C10H10O4 (space group #2); r²SCAN+rVV10; formation energy -0.23 eV/atom
Sr3Cu4Zn4 (space group C2/m); r²SCAN; shortest Cu–Zn bond length 2.44 Å; shortest Sr–Cu bond length 3.09 Å
Ni2SnTi2 (space group #136); r²SCAN; bare intraband plasma frequency ħω_p 1.95 eV; smallest eigenvalue of the unscreened plasma frequency tensor 1.84 eV; energy of the lowest plasmon mode 16.38 eV; −ε1/ε2 at 633 nm 0.07; absorptance averaged over the solar spectrum in the opaque limit 40 %; daylight transmittance of a 10 nm film 18 %
ZrNb2Ga (space group Cmcm); r²SCAN; density of states at the Fermi level 0.86 per eV per atom
Al3Sc3Zr2 (space group #71); r²SCAN; Sc 3d PDOS at EF (states/eV/Sc atom) 0.81; Zr 4d PDOS at EF (states/eV/Zr atom) 1.04; Al 3p PDOS at EF (states/eV/Al atom) 0.36
CaPb2Sn3Te6 (space group #12); r²SCAN+rVV10; mean Ca Bader volume 15.2 Å3; mean Pb Bader volume 27.6 Å3; mean Sn Bader volume 25.7 Å3; mean Te Bader volume 41.0 Å3
Cs2O6Rb3Re (space group #12); r²SCAN; calculated smallest direct band-gap energy Eg,dir 2.66 eV; calculated band gap in the presence of spin-orbit coupling 2.57 eV
O8P2SbV (space group #11); r²SCAN+U shifted to the HSE06 gap; direct optical absorption onset E_onset at 1 μm⁻¹ 3.41 eV; calculated optical absorption onset relative to Eg 0.23 eV; direct optical absorption onset E_onset at 10 μm⁻¹ 5.35 eV; direct-transition absorption coefficient α(589 nm) 0.00 per μm; ideal PCE at 0.5 μm absorber thickness (direct transitions only) 1.0 %